First-principles data

tetragonal Zr$_2$TiCu$_3$ (P4/mmm) / HSE06 hybrid DFT / mean density of states in a window of roughly ±0.2 eV centred on E$_F$: 0.412 states/eV per atom / spin polarisation of the electronic states near the Fermi level: -9.33 % / maximum site-projected spin moment: 1.013 μB